{"compound": "Ni5SnSe2", "space_group": "I4/mmm, tetragonal", "system": "isolated sheet, 1 monolayer", "method": "LDA", "calculated bandgap [eV]": 0.00}
{"compound": "Hf2Si", "space_group": "I4/mcm", "system": "Au substituting for Si, 1 in 8", "method": "mBEEF", "energy of substitution [eV]": 1.24}